Computed values

Q: What does r2SCAN meta-GGA give for the (100) surface plane of monoclinic Ir<sub>2</sub>Ni<sub>8</sub>Zn (C2/m) (d<sub>slab</sub> = 12.2 Å)?
A: The DOS within ~0.2 eV of E<sub>F</sub> is 1.013 states/eV per atom, the spin polarization around the Fermi energy is -55.33 % and the largest local spin magnetic moment μ<sub>spin</sub> is 1.098 μB.

Q: What does WC give for a Bi-for-Hg substitution (Bi<sub>Hg</sub>) in monoclinic MgHgZnTe<sub>3</sub> (Cm) (on 1 of 6 sublattice sites) (remark: doubtful: it includes the strain energy of another functional's geometry)?
A: The ΔE<sub>sub</sub> is 1.5 eV.

Q: What does HSE06 hybrid DFT give for Ta substituting for Ca (11-fold site) in Ca2AuGe2 (C2/m) (1 in 12)?
A: The ΔE<sub>sub</sub> is 3.1 eV.

Task: estimate the PET-OMat-S (machine-learned potential) result for the (110) surface plane of tetragonal ordered W<sub>1.5</sub>Mo<sub>0.5</sub>Cr (P4/mmm) (d<sub>slab</sub> = 8.6 Å).
Answer: surface energy per unit area 3.0 J/m²

Q: What does r2SCAN meta-GGA give for the (100) surface plane of orthorhombic TiV<sub>2</sub>WN<sub>2</sub> (Imm2) (d<sub>slab</sub> = 3.9 Å)?
A: The mean nearest-neighbour distance is 1.974 Å, the slab thickness between the outermost nuclei is 2.829 Å and the shortest interatomic distance is 1.931 Å.

Q: What does r2SCAN meta-GGA give for the (010) surface plane of monoclinic Mg<sub>2</sub>GaGe (P2<sub>1</sub>/m) (d<sub>slab</sub> = 7.9 Å)?
A: The mean nearest-neighbour distance is 2.632 Å, the slab thickness between the outermost nuclei is 6.341 Å and the shortest interatomic distance is 2.500 Å.

Q: What does r2SCAN+rVV10 give for a Zn-for-Cd substitution (Zn<sub>Cd</sub>) (site 1 of 2) in monoclinic ordered Mg<sub>0.5</sub>Cd<sub>0.5</sub>Te (Cm) (on 1 of 12 sublattice sites) (remark: doubtful: it includes the strain energy of another functional's geometry)?
A: The ΔE<sub>sub</sub> is 0.1 eV.

Q: What does MACE-MPA-0 (machine-learned potential) give for a Se-for-O substitution (Se<sub>O</sub>) in trigonal Ti<sub>6</sub>O (P-31c) (on 1 of 6 sublattice sites)?
A: The ΔE<sub>sub</sub> is 5.5 eV.

Task: estimate the HSE06 hybrid DFT result for monoclinic Ba<sub>2</sub>YInAg<sub>2</sub>S<sub>2</sub>Se<sub>4</sub> (C2/m).
Answer: average nearest-neighbor distance around Y (CN = 6) 2.885 Å and average nearest-neighbor distance around In (CN = 6) 2.817 Å

Q: What does rev-vdW-DF2 give for the (11-20) surface plane of hexagonal Hf<sub>4</sub>SbAsP<sub>2</sub> (P-6m2) (d<sub>slab</sub> = 3.7 Å) (remark: doubtful: it includes the strain energy of another functional's geometry)?
A: The surface energy per unit area is 1.4 J/m².

Task: estimate the MACE-MPA-0+D3(BJ) (machine-learned potential) result for a neutral vacancy on the K sublattice (V<sub>K</sub>) in monoclinic Rb<sub>3</sub>KAg<sub>2</sub>P<sub>2</sub> (Pm) (32-site supercell, all Δμ = 0 relative to the elemental phases).
Answer: formation enthalpy 0.9 eV

Q: What does GGA-PBEsol give for tetragonal Ca<sub>2</sub>MgCu<sub>4</sub> (I4/mcm)?
A: The DOS within ~0.4 eV of E<sub>F</sub> is 0.455 states/eV per atom.

Task: estimate the HSE06 hybrid DFT result for a neutral vacancy on the Ca sublattice (V<sub>Ca</sub>) in rhombohedral Ca<sub>3</sub>LaY<sub>3</sub>Te<sub>8</sub> (R-3m) (30-site supercell, all Δμ = 0 relative to the elemental phases) (remark: doubtful: it includes the strain energy of another functional's geometry).
Answer: formation enthalpy 1.4 eV

Q: What does rev-vdW-DF2 give for the (10-10) surface plane of trigonal Mg<sub>2</sub>HfPt<sub>3</sub> (P-3m1) (d<sub>slab</sub> = 7.9 Å)?
A: The DOS within ~0.2 eV of E<sub>F</sub> is 0.459 states/eV per atom.

Q: What does r2SCAN meta-GGA give for the (001) surface plane of monoclinic V<sub>3</sub>WCr (C2/m) (d<sub>slab</sub> = 11.7 Å)?
A: The work function Φ is 3.8 eV.

Q: What does PET-OMAD-S+D3(BJ) (machine-learned potential) give for the (001) surface plane of ullmannite-type IrBiSe (d<sub>slab</sub> = 6.3 Å)?
A: The surface energy per unit area is 1.5 J/m².

Q: What does optB88-vdW give for a neutral Nb vacancy in TiNbZn4 (F-43m) (24-atom cell, from the pure elements) (remark: doubtful: it includes the strain energy of another functional's geometry)?
A: The formation enthalpy is 1.5 eV.

Q: What does HSE06 hybrid DFT give for the (010) surface plane of monoclinic Hf<sub>2</sub>CoAu (P2<sub>1</sub>/m) (d<sub>slab</sub> = 8.3 Å) (remark: doubtful: it includes the strain energy of another functional's geometry)?
A: The surface energy per unit area is 2.0 J/m².

Q: What does vdW-DF3-opt2 give for Hg substituting for Al (site 1 of 2) in GaAl3P4 (Pmm2) (1 in 12) (remark: doubtful: it includes the strain energy of another functional's geometry)?
A: The ΔE<sub>sub</sub> is 2.6 eV.

Task: estimate the GGA-PBEsol result for monoclinic La<sub>2</sub>Ni<sub>4</sub>Sb<sub>2</sub>CN (C2/m).
Answer: E<sub>f</sub> -0.5 eV atom⁻¹

Task: estimate the HSE06 hybrid DFT result for Cs2RuF2Br4 (No. 139).
Answer: calculated VBM–CBM gap 2.4 eV

Task: estimate the rVV10 result for trigonal TaTi<sub>2</sub>SnSe<sub>8</sub> (P3m1).
Answer: E<sub>f</sub> -0.8 eV atom⁻¹

Task: estimate the PET-OMat-S (machine-learned potential) result for an Ag-for-Pb substitution (Ag<sub>Pb</sub>) in tetragonal Cs<sub>2</sub>PbCrCl<sub>6</sub> (I4/m) (on 1 of 4 sublattice sites).
Answer: ΔE<sub>sub</sub> 0.8 eV

Task: estimate the r2SCAN meta-GGA result for the (010) surface plane of monoclinic LaCoC (P2<sub>1</sub>/c) (d<sub>slab</sub> = 12.5 Å).
Answer: DOS within ~0.2 eV of E<sub>F</sub> 0.432 states/eV per atom